Calculated properties

[RPBE//rev-vdW-DF2] Ti(C6H6)2 adsorbate on the Si termination of TiSi2(111) (C54 structure) with an existing iodine adlayer of 5.5 atoms nm⁻², slab area 1.82 × 10⁻¹⁴ cm² per cell (remark: the same calculation in rev-vdW-DF2 missed its lab check on clean surfaces; it binds differently on the clean surface): E_ads − E_ads(clean surface), positive if weaker = -0.03 eV
[DFT-HSE06] missing N atom near the interface of a Si3N4 film on Si(111), 5.4 Å from interface 1 on the amorphous Si3N4 side, bonded to 3 Si atoms, EF at the valence-band top of Si, relative to molecular N2 (remark: one site in one model; not checked against measurements): ΔHf (q = +1) = 2.72 eV, ΔHf (q = 0) = 4.05 eV
[r²SCAN ΔSCF on r²SCAN+rVV10 geometries] bare monoclinic ZrO2(-111), Cl atom (in Cl2P; bonded to P, and to Zr of the surface; one of 2 alike) of reacted PCl3 (split into Cl2P (on O and Zr) and Cl (on Zr)), coverage 0.75 per nm² (remark: not checked against measurements; other products may be lower): Cl 2p3/2 XPS chemical shift referenced to the Cl atom bonded to P in the free PCl3 molecule = -1.70 eV, Cl 2p3/2 binding-energy shift excluding final-state relaxation, relative to Cl bound to P in gaseous PCl3 = -0.21 eV, final-state contribution to the Cl 2p3/2 core-level shift relative to Cl bonded to P in gas-phase PCl3 = -1.49 eV
[DFT-HSE06] luzonite Ga3AlAs4, Sn_{Ga} defect, chemically ordered alloy (remark: this method missed its lab check): maximum stable charge state, q_max = 1 e, q_min (lowest stable charge state) = 0.00 e
[PBE0-D3(BJ)/SMD//B3LYP-D4] splitting of the silicon model compound Si(SiH3)(OH)2-SiH3 at the Si-Si bond by HF in water, microsolvated by 4 extra waters, 1 mol/L etchant, associative route (remark: this method missed its lab check): Δ‡G at 25 °C (greatest increase from the reactants or any preceding local minimum) = 72.6 kJ/mol, common logarithm of the transition-state theory (TST) rate per bond per second in 1 molar etchant at 25 °C = 0.1
[LAK on r²SCAN geometries] amorphous Ga2O3, O atom (bonded to 3 Ga; 2.89 Å from the defect) at an O vacancy holding one H (charge -1; as H on metal; the missing O was bonded to 3 Ga; nearest metals Ga at 1.9 Å, Ga at 1.9 Å, Ga at 2.0 Å, Ga at 2.6 Å and Ga at 3.2 Å) (remark: such values missed their lab check; a learned potential made the glass; metals trap two of the electrons): C_Q (e²qQ/h) of ¹⁷O = 4.19 MHz
[LAK on r²SCAN geometries] amorphous ternary oxide containing indium and gallium in a mole ratio of 2 to 1, O atom (bonded to 3 In; 2.99 Å from the defect) at an O vacancy holding one H (charge -1; as H on metal; the missing O was bonded to 2 In and 1 Ga; nearest metals In at 1.9 Å, In at 2.0 Å, Ga at 2.8 Å, In at 3.4 Å and In at 3.4 Å) (remark: such values missed their lab check; a learned potential made the glass; it may ionize in a larger cell; metals trap two of the electrons, and in HSE06 such forms are almost never as stable as charge +1; includes a lasting rearrangement of the glass): C_Q (e²qQ/h) of ¹⁷O = 2.02 MHz
[DFT-r2SCAN] wurtzite gallium(III) nitride in P6_3mc, (Ca_{Ga}–S_{N}) defect complex, charge state 0: N Bader charge averaged over 3 atoms located 2.6 Å from the center of the defect = -1.67 e, Ga Bader charge averaged over 3 atoms located 2.9 Å from the center of the defect = 1.55 e, Bader atomic charge at a single N site (distance to defect centre: 3.8 Å) = -1.63 e, Ga Bader charge averaged over 3 atoms located 3.9 Å from the center of the defect = 1.59 e, N Bader charge averaged over 3 atoms located 4.3 Å from the center of the defect = -1.61 e, Bader atomic charge at a single Ga site (distance to defect centre: 4.5 Å) = 1.63 e